Simulation summary

According to r2SCAN+rVV10, HfRuTe4 in P21/m has a magnetic moment per atom of 0.00 Bohr magnetons per atom.

At the r²SCAN level, the (0001) facet of PtSe in No. 166 shows a surface energy γ of 0.13 J m-2.

According to r²SCAN, WAl2O5 in No. 2 has a volume of 10.9 Å^3/atom.

At the r2SCAN+DMFT at 600 K with a fixed double counting level, Ti2Cu3TlTe5 in No. 63 (double counting: fixed, bands: r2scan, kelvin: 600) shows a relative DMFT spectral weight of the magnetic ions at the poorer gap edge (taken as 0 for no gap or a gap set by a wide band) of 0.00 %.

At the r2SCAN+U level, AlVO5B in No. 2 shows a volume of 8.7 Å^3/atom.

According to r2SCAN+rVV10, Sc3Se3S in No. 12 has a ΔHf of -2.05 eV per atom.

At the r²SCAN level, RbLi(NO3)2 in P212121 shows an incompressibility of 13 GPa.

At the r²SCAN level, InTiC in No. 123 shows a theoretical E_gap of 0.00 eV.

At the r²SCAN level, Tc4TaZr2C3 in No. 139 shows an incompressibility of 273 GPa.

According to r2SCAN+rVV10, Ta2BiS7 in No. 11 has a volume of 21.1 Å^3/atom.

At the r²SCAN level, the (110) facet of Cr3Ti2HfGe3 in No. 62 shows a WF of 4.37 eV.

At the r²SCAN level, AuCrS2 in P63/mmc shows a calculated density of 6.74 g/cm3, a formation energy with respect to competing phases of -61 meV/atom and a cohesion energy of 3.96 eV per atom.